{"compound": "cobalt palladium sulfide Co2PdS4", "space_group": "#160", "method": "DFT-PBEsol", "volumetric mass density [g cm⁻³]": 5.61, "E_compound − E_competing phases [meV atom⁻¹]": 37, "DOS at E_F [per eV per atom]": 0.52}
{"compound": "silver palladium gallium oxide Ag3PdGaO4", "space_group": "#11", "method": "DFT-r2SCAN", "volumetric mass density [g cm⁻³]": 7.91, "E_compound − E_competing phases [meV atom⁻¹]": 22, "cohesion energy [eV atom⁻¹]": 3.79, "DOS at E_F [per eV per atom]": 0.08}
{"compound": "bismuth gallium titanium sulfide BiGaTiS5", "space_group": "#99", "method": "r²SCAN+rVV10", "volumetric mass density [g cm⁻³]": 4.02, "E_compound − E_competing phases [meV atom⁻¹]": 288, "cohesion energy [eV atom⁻¹]": 3.91, "DOS at E_F [per eV per atom]": 0.09}
{"compound": "cobalt nickel germanide CoNi2Ge2", "space_group": "#12", "method": "DFT-r2SCAN", "volumetric mass density [g cm⁻³]": 8.35, "E_compound − E_competing phases [meV atom⁻¹]": 22, "cohesion energy [eV atom⁻¹]": 4.55, "DOS at E_F [per eV per atom]": 0.40}